Calculated properties

Within r2SCAN meta-GGA, an O atom (neighbours Ga at 1.82 Å (which has 4 O), Ga at 1.85 Å (4 O), Zn at 2.02 Å (5 O)) in non-crystalline In–Ga–Zn oxide with [In]:[Ga]:[Zn] = 1:4:1 (defect-free, melt-quenched sample 6) (remark: not checked against measurements; a learned potential made the glass) is found to have an initial-state O 1s binding-energy shift (relative to its element's mean in the defect-free film) of -0.38 eV.
Within r2SCAN meta-GGA, an O atom (bonded to 4 In; 3.06 Å from the defect) at an O vacancy holding one H (charge -1; as H on metal; the missing O was bonded to 4 In; nearest metals In at 1.6 Å, In at 2.0 Å, In at 2.3 Å, In at 2.7 Å and In at 3.8 Å) in amorphous In-Ga-Zn oxide (In:Ga:Zn = 4:1:1) (remark: not checked against measurements; a learned potential made the glass; it may ionize in a larger cell; metals trap two of the electrons, and in HSE06 such forms are almost never as stable as charge +1; without the cell's charged background, about 0.2 eV higher per unit of positive charge; with the core hole its sign may differ) is found to have an initial-state O 1s binding-energy shift (relative to its element's mean in the defect-free film) of 0.06 eV and an initial-state O 1s binding-energy shift (relative to the same atom without the defect) of -0.17 eV.